According to r2SCAN, CoFe (R-3m) has a net magnetic moment μ of 2.3 μ_B/atom. When CoFe (phase not stated) is measured, the saturation moment per atom is 2.4 μB (293 K).